{"compound": "Cu at the Σ3 (111)[1-10] symmetric tilt grain boundary in bcc Mo", "system": "one solute atom per 0.69 nm²", "method": "RPBE", "remark": "the same calculation in r2SCAN missed its lab check", "segregation energy at the preferred site with respect to the substitutional position in bulk Mo (negative = exothermic) [eV]": -0.88}